{"formula": "cubic CdTe(110) surface", "sg": "F-43m", "case": "9.1 Å thick", "xc": "PBEsol", "remark": "doubtful: it includes the strain energy of another functional's geometry", "surface energy γ [J m⁻²]": 0.27}
{"formula": "D023 HfAl₃(100) surface", "sg": "I4/mmm", "case": "9.8 Å thick", "xc": "r2SCAN", "remark": "doubtful: it includes the strain energy of another functional's geometry", "surface energy γ [J m⁻²]": 1.80}
{"formula": "TaWS2Se2", "sg": "P-6m2", "xc": "r2SCAN", "remark": "doubtful", "electronic DOS in a window of about ±0.4 eV centered on the Fermi energy [states/eV per atom]": 0.369}
{"formula": "Ge₄S₂SeTe", "sg": "Pm", "case": "substitutional Bi on the Te site (BiTe), 1 out of 4", "xc": "LDA", "remark": "doubtful: it includes the strain energy of another functional's geometry", "energy of substitution [eV]": 1.07}
{"formula": "AgCu₂Sn(100) surface", "sg": "Ama2", "case": "8.9 Å thick", "xc": "PBE", "average nearest-neighbor distance [Å]": 2.655, "film thickness (nucleus to nucleus) [Å]": 7.019, "minimum distance between any two atoms [Å]": 2.566}
{"formula": "La₂IrAgSb₂", "sg": "R3m", "xc": "PBE", "computed bandgap [eV]": 0.00}
{"formula": "monoclinic TcO₂", "xc": "SevenNet-l3i5 (machine-learned potential)", "E_form [eV/atom]": -1.40, "lab value": "formation enthalpy = -433 kJ/mol, or -1.5 eV/atom (monoclinic)"}
{"formula": "HfZrO₄", "sg": "Pban", "case": "substitutional In on the Hf site (InHf), 1 out of 4", "xc": "mBJ", "total spin moment ms of the cell [Bohr magnetons]": 1, "largest atomic spin magnetic moment [Bohr magnetons]": 0.094}
{"formula": "Sc2GaAl3N6", "sg": "C2/m", "xc": "PBE", "E_form [eV/atom]": -1.16}
{"formula": "Ru₂GaAl(110) surface", "sg": "P4/mmm", "case": "4.2 Å thick", "xc": "PBEsol", "electronic DOS in a window of about ±0.2 eV centered on the Fermi energy [states/eV per atom]": 1.586}
{"formula": "BiSbSeTe₂", "sg": "P2₁/m", "case": "2D sheet, 3-layer", "xc": "HSE06@PBE", "computed Eg^dir [eV]": 0.712}
{"formula": "As2Se3", "sg": "C2/m", "case": "sheet, 1 layer", "xc": "PW91", "computed bandgap [eV]": 0.77, "lab value": "bulk As2Se3 (amorphous): optical gap = 1.8 eV (bulk glass)"}
{"formula": "InAlAsSb", "sg": "R3m", "xc": "PBE", "electronic DOS in a window of about ±0.2 eV centered on the Fermi energy [states/eV per atom]": 0.468}
{"formula": "epsilon-Au₃In(100) surface", "case": "4.7 Å thick", "xc": "PBEsol", "average nearest-neighbor distance [Å]": 2.903, "film thickness (nucleus to nucleus) [Å]": 2.547, "minimum distance between any two atoms [Å]": 2.864}
{"formula": "Gd₄Lu₃ScO₁₂", "sg": "P-1", "xc": "PBE", "remark": "doubtful", "directionally averaged hole effective mass (harmonic mean) [mₑ]": 1.141}
{"formula": "CaZrSb₂(11-20) surface", "sg": "R-3m", "case": "6.3 Å thick", "xc": "PBE", "electronic DOS in a window of about ±0.2 eV centered on the Fermi energy [states/eV per atom]": 0.905}
{"formula": "MoSeTe", "sg": "P-3m1", "xc": "rev-vdW-DF2", "E_form [eV/atom]": -0.44}
{"formula": "CoNi₂Si₆", "sg": "Immm", "xc": "PBEsol", "electronic DOS in a window of about ±0.2 eV centered on the Fermi energy [states/eV per atom]": 0.145}
{"formula": "SnSi₃O₈", "sg": "P2", "xc": "PBEsol", "electron band mass [mₑ]": 0.36}
{"formula": "Na₃SbO₃", "sg": "I-43m", "case": "neutral Li at an interstitial site (Liᵢ), 28-atom supercell", "xc": "mBJ", "total spin moment ms of the cell [Bohr magnetons]": 1, "largest atomic spin magnetic moment [Bohr magnetons]": 0.025}
{"formula": "HfZrCN", "sg": "P3m1", "xc": "LDA", "electronic DOS in a window of about ±0.4 eV centered on the Fermi energy [states/eV per atom]": 0.316}
{"formula": "Ti₂SiGe", "sg": "Pmmm", "case": "neutral Ti antisite on the Si site (TiSi), 32-atom supercell, -1.2% in-plane biaxial strain, (100)-oriented in the ordered crystal's frame, pure-element reservoirs", "xc": "r2SCAN", "remark": "doubtful: it includes the strain energy of another functional's geometry", "formation energy [eV]": 0.51}
{"formula": "Zn₃S₂Se", "sg": "P3m1", "case": "neutral missing Zn atom (VZn) (next to 4 S), 24-atom supercell", "xc": "SCAN", "remark": "doubtful: the moment doesn't fit the electron count, so bands are partly filled on this k-mesh", "total spin moment ms of the cell [Bohr magnetons]": 0.781, "largest atomic spin magnetic moment [Bohr magnetons]": 0.097}
{"formula": "SiGeO4", "sg": "C2221", "xc": "r2SCAN", "electron band mass [mₑ]": 0.51}